Simulation summary

| compound | method | Hirshfeld charge on the Ru in the first reactant [e] | H-S distance (reacting bond in the second reactant) [Å] | H-S Mayer bond order (reacting bond in the second reactant) |
|---|---|---|---|---|
| gas-phase reaction between RuO4 and H2S yielding the addition product RuO3(OH)(SH) | ωB97X-D3(BJ) | 1.07 | 1.34 | 0.99 |